First-principles data

HSE06 on r2SCAN geometries predicts that an O atom (bonded to 3 In and 1 Zn at 2.07 to 2.36 Å) in In-Ga-Zn oxide (amorphous, 2:1:3 metal atomic ratio) (pristine, quenched model 3) (remark: such values missed their lab check; a learned potential made the glass) has an oxygen-17 quadrupolar coupling C_Q of 2.79 MHz.

DD-r2SCAN gives As on N's site next to Ca on Ga's site in wurtzite GaN in P63mc (in its lowest form at each charge) (remark: not checked against measurements) a V$_{rel}$ (q = 0) of 26.5 Å³, a slope of the defect formation energy versus biaxial strain in the (001) plane (tensile positive) for charge state 0 of -715 meV/% and a formation energy change per unit tensile strain under [100] uniaxial stress, defect charge 0 of -241 meV/%.

rev-vdW-DF2 gives Si$_{2}$H$_{6}$_ad on the CoSi(100) facet terminated by both Co and Si and already bearing PF$_{3}$ at a surface density of 4.3 nm⁻² (cell cross-section 1.17 nm^2) (remark: this method missed its lab check on clean surfaces) an adsorption energy E$_{ads}$ (negative = bound) of -1.12 eV.

RPBE at r2SCAN's lattice gives the (Ga$_{\mathrm{Zr}}$–Si$_{\mathrm{Zr}}$) defect complex in monoclinic ZrO$_{2}$ in P2$_{1}$/c (charge -1, C1 symmetry, local vibrational mode: the 2nd highest of 3) (remark: its lab check passed, but had no case like this) a ν$_{harm}$ of 840 cm⁻¹.

r2SCAN gives Mn substituting for Ni at the coincidence interface of NiAl(110) with Si-terminated 3C-SiC(111) (one solute atom per 1.16 nm², matched at 10:14 surface cells, rotated by 10.9°, SiC strained by 1.4% and -0.6%) (remark: not checked against measurements; an idealized interface, with no sites tried inside the SiC; may not be fully relaxed; includes a transfer of charge that parted faces wouldn't have) an energy of segregation to the SiC free surface created by fracture, from a substitutional site in bulk NiAl (negative if exothermic) of -0.28 eV.

HSE06 ΔSCF on r2SCAN+rVV10 geometries gives a C atom (bonded to 2 O and C) of intact adsorbed acetic acid on bare In0.5Ga0.5As(110) (coverage 0.69 per nm²) (remark: its lab check passed, but had no case like this; the alloy is an ordered stand-in; less sure, as electrons probably drifted into a level that the hole pulls down) a BE(C 1s) relative to E$_{vac}$ of the surface prior to adsorption (single-line experimental calibration) of 293.90 eV.

RPBE//rev-vdW-DF2 gives (CH$_{3}$)$_{3}$CNH$_{2}$ on the methylcyclopentadienyl-modified Ir(111) slab (initial MeCp surface density 1.9 per nm²) (cell cross-section 1.61 nm^2) (remark: the same calculation in rev-vdW-DF2 missed its lab check on clean surfaces; the clean surface's cell may differ in width) an E$_{ads}$ − E$_{ads}$(clean surface), positive if weaker of 0.55 eV.

DD-r2SCAN predicts that the (C$_{\mathrm{Si}}$–Ti$_{\mathrm{Si}}$) defect complex in β-Si$_{3}$N$_{4}$ (total magnetization (μB): 1 for q = +1, 0 for q = 0, metastable minimum for q = 0) (remark: such values missed their lab check) has an emission FWHM at 0 K for electron capture in charge state +1 of 0.66 eV and a full width at half maximum of the emission band at 0 K for hole capture at charge 0 of 0.63 eV.